Within DFT (r2SCAN), silicon replacing nickel at a Σ5 (210)[001] symmetrical tilt boundary in CsCl-structured NiAl (1.36 solute atoms per nm²) (remark: not checked against measurements) is found to have a segregation energy from the same sort of site in bulk NiAl (negative if bound) at the most stable site of -1.37 eV.